* free-standing (111) slab of monoclinic (P21/c) ZrO2 with 6 cation layers, bare, doped with 1 La for Zr and 1 interstitial H per 49 Å² cell, dopants in the second cation layer: PBEsol on r²SCAN+rVV10 geometries (remark: the same calculation in r2SCAN+rVV10 missed its lab check) ΔE_seg referenced to the film's central layers (negative if exothermic) -0.750 eV per La